Relaxed structures from a DFT study of Cu on In's site at the In core of the 30° Shockley partial in InP (F-43m)

They can include metastable forms and reference structures, such as a clean host or a free molecule. Learned potentials proposed many of the starting structures, and made any amorphous part.

The host after the guest has left (288 In and 288 P atoms), relaxed in r2SCAN:
576
Lattice="22.3452 -20.4671 0.9988 21.172 20.4671 -0.9253 0 0 16.707" pbc="T T T"
P 13.007 9.791 -0.401
P 27.514 9.775 -0.254
In 15.435 10.634 -0.279
In 29.911 10.634 -0.342
P 15.465 13.196 -0.259
P 17.896 6.388 -0.225
P 25.146 6.37 -0.19
In 20.315 7.227 -0.188
In 27.552 7.22 -0.247
P 20.285 9.783 -0.207
In 22.699 10.629 -0.201
P 22.7 13.185 -0.164
In 17.891 14.041 -0.174
In 25.105 14.035 -0.198
P 22.811 2.966 -0.101
In 25.218 3.813 -0.12
P 17.967 16.598 -0.081
P 25.131 16.591 -0.116
In 20.389 17.472 -0.061
In 15.86 0.442 0.038
In 22.948 0.413 0.033
P 13.523 -0.48 0.142
In 13.549 -3.036 0.294
In 27.98 -2.996 0.253
P 30.532 -7.225 0.396
P 32.989 -3.732 0.374
In 11.177 -6.57 0.484
In 32.953 -6.315 0.489
P 11.227 -4.053 0.495
P 8.738 -7.289 0.619
In 6.347 -3.005 0.738
In 35.454 -2.962 0.838
P 6.396 -0.442 0.87
In 4.062 0.471 0.988
P 42.963 -0.437 1.089
In 40.567 0.428 1.152
In 33.553 0.656 1.15
P 4.41 3.005 1.243
P 35.833 -0.463 1.301
In 6.861 3.835 1.305
P 6.923 6.391 1.422
In 35.948 3.874 1.497
P 9.976 -0.638 1.632
P 35.978 6.43 1.551
In 9.361 7.208 1.619
P 11.893 2.922 1.719
P 33.541 3.149 1.701
In 31.136 7.3 1.73
P 31.128 9.844 1.741
In 11.794 10.677 1.668
In 14.303 3.827 1.846
P 14.245 6.384 1.766
P 28.762 6.377 1.833
P 16.654 9.787 1.821
In 26.313 10.625 1.843
In 28.844 3.812 1.885
P 21.526 6.377 1.907
In 16.669 7.23 1.852
In 23.939 7.222 1.897
P 23.904 9.779 1.885
In 19.074 10.632 1.881
P 19.093 13.19 1.917
P 26.305 13.182 1.876
In 21.507 14.045 1.933
P 31.367 -0.398 2.001
P 19.185 2.976 1.958
P 26.435 2.97 1.969
In 21.599 3.821 1.977
P 21.568 16.603 2.023
In 23.978 17.47 1.998
P 24.165 -0.443 2.131
In 12.245 0.411 2.144
In 19.351 0.427 2.139
In 26.561 0.417 2.123
In 21.933 -16.618 2.243
P 16.949 -0.426 2.188
P 19.525 -17.48 2.286
P 22.007 -14.06 2.332
In 24.422 -13.208 2.34
In 21.994 -6.393 2.342
P 21.925 -3.838 2.267
In 17.103 -2.979 2.301
In 24.338 -2.994 2.279
In 17.203 -13.192 2.393
P 17.204 -10.637 2.425
P 24.448 -10.649 2.372
In 19.611 -9.793 2.376
In 26.869 -9.8 2.419
P 19.583 -7.238 2.359
P 26.864 -7.24 2.387
In 14.753 -6.403 2.449
P 14.71 -3.846 2.409
P 29.255 -3.818 2.361
In 31.68 -2.908 2.401
In 29.286 -6.378 2.463
In 9.963 -3.104 2.477
P 31.728 -10.685 2.564
In 12.375 -9.816 2.569
P 12.357 -7.266 2.61
P 34.162 -7.215 2.607
In 7.533 -6.438 2.715
In 36.602 -6.414 2.828
P 7.559 -3.885 2.776
In 7.825 0.43 2.803
P 36.669 -3.862 2.92
In 39.106 -3.006 3.014
P 2.981 -0.438 3.096
P 39.412 -0.461 3.237
In 0.593 0.437 3.15
In 37.034 0.393 3.396
P 8.136 2.93 3.377
P 37.109 2.974 3.571
In 10.593 3.727 3.746
P 10.585 6.31 3.73
In 34.774 7.26 3.657
P 32.354 6.482 3.792
In 13.001 7.215 3.836
P 13.006 9.788 3.774
In 29.922 10.664 3.838
In 32.401 3.939 3.855
In 27.558 7.228 3.923
P 27.525 9.788 3.921
In 15.434 10.63 3.904
P 15.461 13.19 3.928
P 15.526 2.971 3.971
P 30.038 2.977 3.979
In 17.953 3.819 4.029
In 25.227 3.823 4.048
P 17.887 6.377 3.953
P 25.152 6.379 3.985
In 20.308 7.224 3.989
P 20.286 9.782 3.971
In 22.7 10.634 3.975
P 22.714 13.195 4.012
In 17.884 14.04 4.008
In 25.124 14.053 3.978
P 22.821 2.971 4.072
P 17.95 16.596 4.106
P 25.19 16.615 4.06
In 20.369 17.462 4.123
P 20.58 -0.437 4.217
P 27.807 -0.433 4.205
In 15.661 0.427 4.237
In 22.974 0.419 4.209
In 30.231 0.412 4.172
P 23.133 -17.472 4.328
In 25.552 -16.61 4.337
In 18.325 -16.622 4.393
P 25.631 -14.053 4.433
In 20.801 -13.205 4.427
P 23.213 -7.238 4.436
P 18.318 -3.84 4.383
P 25.574 -3.838 4.38
In 20.72 -2.989 4.351
In 27.994 -2.98 4.422
P 13.221 -0.435 4.369
P 18.395 -14.06 4.469
In 28.055 -13.206 4.501
P 20.817 -10.645 4.462
P 28.093 -10.644 4.518
In 16.001 -9.801 4.525
In 23.231 -9.796 4.457
P 15.975 -7.249 4.519
In 18.378 -6.395 4.45
In 25.633 -6.395 4.464
In 13.476 -2.986 4.476
P 13.603 -10.662 4.619
In 30.52 -9.79 4.631
P 30.536 -7.217 4.569
P 32.99 -3.713 4.555
In 11.114 -6.358 4.671
In 32.952 -6.294 4.663
P 11.058 -3.766 4.688
In 33.543 0.619 4.668
P 8.731 -7.251 4.799
In 6.434 -2.999 4.906
In 35.463 -2.946 4.999
P 6.738 -0.439 4.997
In 4.292 0.429 5.136
P 42.914 -0.448 5.289
P 35.792 -0.451 5.435
In 40.534 0.427 5.362
P 4.445 2.984 5.41
In 6.884 3.819 5.462
P 6.934 6.382 5.584
In 35.916 3.893 5.665
P 35.98 6.443 5.735
In 9.365 7.21 5.787
In 11.795 10.679 5.84
P 11.842 2.888 5.926
P 33.578 3.003 5.876
P 14.231 6.361 5.947
In 31.148 7.287 5.891
P 31.13 9.833 5.91
In 14.274 3.797 6.035
In 28.824 3.828 6.049
P 28.762 6.389 6.008
In 16.659 7.217 6.03
P 16.65 9.778 6.001
In 26.31 10.621 6.014
P 19.189 2.976 6.129
P 26.427 2.968 6.143
In 21.6 3.823 6.145
P 21.525 6.377 6.081
In 23.937 7.222 6.07
P 23.902 9.777 6.059
In 19.071 10.628 6.057
P 19.094 13.188 6.093
P 26.299 13.176 6.057
In 21.509 14.044 6.107
P 21.573 16.603 6.194
In 23.983 17.478 6.158
P 16.965 -0.437 6.284
P 24.177 -0.44 6.309
P 31.552 -0.337 6.271
In 19.358 0.426 6.273
In 26.579 0.413 6.273
In 21.932 -16.613 6.425
P 19.526 -17.479 6.468
P 22.005 -14.055 6.511
In 24.418 -13.197 6.518
P 24.448 -10.64 6.548
P 19.585 -7.234 6.543
In 21.997 -6.391 6.522
P 14.709 -3.857 6.535
P 21.931 -3.835 6.452
P 29.259 -3.817 6.531
In 17.101 -2.989 6.456
In 24.346 -2.991 6.455
In 17.208 -13.189 6.569
P 17.206 -10.634 6.61
In 19.614 -9.79 6.555
In 26.87 -9.795 6.597
P 26.866 -7.236 6.564
In 14.757 -6.413 6.604
In 29.29 -6.375 6.635
In 31.664 -2.859 6.567
In 12.104 0.403 6.565
P 31.729 -10.682 6.737
In 12.375 -9.827 6.697
P 12.359 -7.278 6.697
P 34.162 -7.214 6.776
In 7.527 -6.45 6.908
In 9.928 -3.102 6.917
In 36.598 -6.404 7.009
P 7.529 -3.903 6.998
P 36.656 -3.846 7.1
In 39.094 -2.994 7.198
P 3.008 -0.426 7.194
In 7.685 0.448 7.228
In 0.611 0.437 7.287
P 39.341 -0.444 7.443
In 36.952 0.451 7.503
P 8.093 2.967 7.578
P 9.935 -0.629 7.742
P 37.111 3.003 7.732
In 34.761 7.288 7.826
In 10.563 3.747 7.942
In 32.377 3.914 7.906
P 10.577 6.326 7.908
P 13.007 9.793 7.949
P 32.353 6.466 7.968
In 12.998 7.22 8.012
In 29.912 10.634 8.012
P 15.556 2.976 8.145
P 17.895 6.387 8.129
In 27.547 7.225 8.096
P 20.286 9.781 8.147
P 27.512 9.78 8.097
In 15.434 10.638 8.081
P 15.463 13.201 8.106
In 30.165 0.428 8.239
P 22.805 2.967 8.246
P 30.016 2.991 8.151
In 17.969 3.836 8.201
In 25.209 3.818 8.218
P 25.142 6.374 8.159
In 20.314 7.226 8.164
In 22.699 10.627 8.152
P 22.702 13.184 8.189
In 17.888 14.048 8.183
In 25.107 14.034 8.155
P 25.134 16.589 8.237
P 17.959 16.607 8.278
In 20.385 17.472 8.297
P 20.537 -0.432 8.393
P 27.776 -0.44 8.386
In 15.858 0.443 8.39
In 22.943 0.413 8.374
P 23.141 -17.473 8.501
In 25.563 -16.612 8.499
In 20.703 -2.984 8.525
P 13.522 -0.481 8.494
In 18.34 -16.617 8.571
P 18.396 -14.057 8.647
P 25.633 -14.055 8.599
In 20.803 -13.203 8.607
P 20.82 -10.645 8.639
In 23.233 -9.796 8.636
P 23.217 -7.239 8.614
In 18.364 -6.388 8.628
In 25.635 -6.394 8.64
P 18.296 -3.831 8.56
P 25.579 -3.838 8.559
In 13.548 -3.036 8.648
In 28.001 -2.985 8.59
In 28.062 -13.219 8.669
P 28.092 -10.654 8.692
In 15.986 -9.792 8.701
P 15.956 -7.236 8.699
P 30.527 -7.226 8.747
P 32.963 -3.745 8.719
P 13.575 -10.624 8.797
In 30.518 -9.8 8.807
In 11.177 -6.571 8.837
In 32.948 -6.327 8.838
P 11.227 -4.055 8.848
P 8.738 -7.289 8.974
In 6.349 -3.004 9.091
In 35.409 -3 9.178
P 6.401 -0.441 9.226
In 4.069 0.471 9.346
P 42.946 -0.435 9.461
In 40.543 0.428 9.532
P 35.711 -0.449 9.578
P 4.412 3.006 9.598
In 6.863 3.835 9.658
In 35.979 3.906 9.84
P 6.924 6.391 9.775
P 35.969 6.449 9.901
P 9.979 -0.639 9.985
In 33.535 0.668 9.972
P 33.556 3.148 10.044
In 9.362 7.207 9.972
In 11.796 10.672 10.02
P 11.894 2.922 10.072
P 14.245 6.384 10.119
In 31.144 7.283 10.064
P 31.13 9.83 10.09
In 14.304 3.828 10.2
In 28.799 3.845 10.22
P 28.754 6.399 10.183
In 16.67 7.229 10.207
In 23.936 7.222 10.249
P 16.655 9.787 10.176
P 23.904 9.779 10.238
In 19.076 10.631 10.234
In 26.312 10.625 10.195
P 26.306 13.182 10.229
P 19.183 2.975 10.31
P 26.41 2.971 10.314
In 21.597 3.821 10.327
P 21.525 6.376 10.26
P 19.096 13.189 10.267
In 21.51 14.043 10.287
P 31.365 -0.442 10.41
In 26.543 0.418 10.442
P 21.573 16.601 10.375
In 23.982 17.468 10.351
P 16.945 -0.428 10.539
P 24.152 -0.446 10.471
In 12.246 0.411 10.497
In 19.346 0.426 10.487
P 19.528 -17.479 10.65
In 21.938 -16.617 10.602
P 21.926 -3.839 10.619
In 24.339 -2.995 10.628
P 22.007 -14.059 10.688
In 17.205 -13.189 10.744
In 24.423 -13.207 10.694
P 24.448 -10.647 10.726
In 19.61 -9.793 10.728
P 19.582 -7.238 10.712
P 26.863 -7.239 10.742
In 21.994 -6.393 10.694
P 29.25 -3.821 10.717
In 17.102 -2.981 10.653
P 17.201 -10.636 10.777
In 26.87 -9.801 10.772
In 14.752 -6.406 10.801
In 29.287 -6.385 10.818
P 14.708 -3.849 10.762
In 9.964 -3.104 10.831
In 31.689 -2.98 10.78
P 31.728 -10.685 10.917
In 12.374 -9.822 10.92
P 12.357 -7.272 10.963
P 34.161 -7.22 10.957
In 7.533 -6.436 11.068
P 7.561 -3.885 11.129
In 36.593 -6.393 11.185
In 7.83 0.431 11.157
P 36.638 -3.827 11.284
In 39.085 -2.996 11.365
P 2.986 -0.44 11.45
In 0.6 0.437 11.504
P 39.28 -0.437 11.589
In 36.891 0.46 11.739
P 8.138 2.931 11.731
P 37.092 3.014 11.933
In 34.768 7.252 12.019
In 10.595 3.727 12.1
P 10.586 6.311 12.083
P 32.347 6.462 12.14
P 13.007 9.788 12.129
In 32.333 3.918 12.172
In 13.003 7.214 12.19
In 29.922 10.664 12.183
P 15.527 2.971 12.325
P 29.978 2.999 12.318
P 17.889 6.374 12.307
P 25.147 6.381 12.338
In 20.309 7.222 12.343
In 27.551 7.234 12.28
P 20.288 9.78 12.324
P 27.524 9.791 12.275
In 15.433 10.636 12.254
In 22.702 10.632 12.33
P 15.46 13.199 12.275
In 25.126 14.051 12.332
P 22.814 2.97 12.424
In 17.955 3.817 12.384
In 25.217 3.826 12.402
P 22.717 13.192 12.366
In 17.885 14.041 12.354
P 17.95 16.599 12.443
P 25.193 16.613 12.412
P 27.743 -0.444 12.54
In 30.122 0.455 12.463
In 20.371 17.463 12.469
P 20.57 -0.441 12.565
In 15.662 0.426 12.591
In 22.96 0.418 12.55
P 23.136 -17.473 12.686
In 18.33 -16.615 12.749
In 25.555 -16.61 12.693
P 18.315 -3.844 12.735
P 25.567 -3.842 12.735
In 20.717 -2.992 12.702
P 13.223 -0.435 12.723
P 18.387 -14.055 12.825
P 25.63 -14.054 12.787
In 20.797 -13.204 12.781
P 20.813 -10.645 12.815
In 23.228 -9.798 12.81
P 23.208 -7.241 12.79
In 18.374 -6.398 12.803
In 25.628 -6.399 12.818
In 13.476 -2.986 12.829
In 27.986 -2.988 12.778
In 28.055 -13.209 12.854
P 28.09 -10.648 12.872
In 15.996 -9.806 12.879
P 15.972 -7.253 12.872
P 30.529 -7.227 12.927
P 32.983 -3.752 12.928
P 13.597 -10.669 12.974
In 30.518 -9.799 12.985
In 11.115 -6.36 13.024
In 32.952 -6.332 13.024
P 11.059 -3.768 13.042
P 8.732 -7.251 13.149
In 6.436 -2.999 13.26
P 6.744 -0.44 13.349
In 35.427 -2.914 13.375
In 4.299 0.429 13.488
P 42.889 -0.444 13.623
In 40.504 0.43 13.68
P 35.592 -0.377 13.781
P 4.449 2.983 13.764
In 6.886 3.819 13.816
P 6.935 6.381 13.938
In 35.915 3.888 14.056
P 35.967 6.438 14.101
In 9.366 7.209 14.141
P 33.518 3.108 14.23
In 31.137 7.295 14.235
In 11.798 10.673 14.198
P 11.843 2.888 14.28
P 14.231 6.361 14.301
P 16.651 9.778 14.349
P 31.127 9.839 14.256
In 14.275 3.796 14.389
In 28.814 3.829 14.441
P 21.527 6.375 14.437
P 28.756 6.388 14.361
In 16.659 7.217 14.381
In 23.938 7.22 14.429
P 23.903 9.776 14.415
In 19.072 10.628 14.408
In 26.31 10.62 14.372
P 19.095 13.188 14.44
P 26.299 13.175 14.412
P 31.275 -0.449 14.534
P 19.191 2.975 14.485
P 26.416 2.969 14.496
In 21.603 3.821 14.504
In 21.509 14.045 14.458
P 21.574 16.604 14.541
In 23.984 17.478 14.508
P 16.966 -0.437 14.639
In 19.361 0.425 14.629
In 26.533 0.415 14.618
P 24.142 -0.447 14.655
P 19.518 -17.482 14.821
In 21.926 -16.615 14.777
P 21.923 -3.841 14.805
In 17.101 -2.989 14.81
In 24.336 -2.997 14.809
P 21.999 -14.058 14.863
In 17.198 -13.193 14.93
In 24.413 -13.202 14.872
P 24.442 -10.645 14.902
In 19.608 -9.795 14.91
P 19.579 -7.239 14.897
P 26.854 -7.247 14.919
In 21.991 -6.396 14.876
P 14.709 -3.858 14.889
P 29.228 -3.841 14.896
In 31.645 -2.95 14.942
In 12.105 0.403 14.919
P 17.199 -10.638 14.965
In 26.864 -9.805 14.952
In 14.757 -6.413 14.958
In 29.277 -6.398 14.997
In 33.513 0.66 14.998
P 31.73 -10.684 15.092
In 12.375 -9.827 15.053
P 12.359 -7.278 15.05
P 34.166 -7.221 15.138
In 7.527 -6.451 15.261
In 9.928 -3.102 15.271
In 36.598 -6.395 15.356
P 7.529 -3.904 15.352
P 36.658 -3.835 15.444
In 39.106 -3.008 15.544
P 3.005 -0.426 15.537
In 0.608 0.437 15.619
In 7.686 0.448 15.583
P 39.356 -0.458 15.767
In 36.96 0.373 15.866
P 8.093 2.967 15.933
P 9.935 -0.629 16.096
P 37.097 2.953 16.095
In 34.764 7.295 16.201
In 10.563 3.747 16.296
In 32.375 3.997 16.335
P 10.577 6.325 16.262
P 32.338 6.528 16.324
In 12.998 7.219 16.367
P 15.557 2.976 16.499
P 30.034 2.963 16.5
In 30.074 0.375 16.629
In 17.97 3.836 16.556
P 27.692 -0.458 16.728
P 23.14 -17.474 16.85
P 20.54 -0.431 16.752
In 18.313 -16.63 16.923
In 25.562 -16.613 16.85
P 25.561 -3.85 16.914
P 18.295 -3.831 16.914
In 20.703 -2.984 16.88
P 18.389 -14.068 17.002
P 25.633 -14.056 16.952
In 20.795 -13.211 16.961
In 28.062 -13.22 17.022
P 20.814 -10.652 16.993
P 28.093 -10.654 17.046
In 23.227 -9.803 16.99
P 23.208 -7.247 16.968
In 18.365 -6.387 16.983
In 25.626 -6.404 16.997
In 15.988 -9.789 17.058
P 15.957 -7.233 17.054
P 13.577 -10.617 17.154
In 30.52 -9.799 17.162
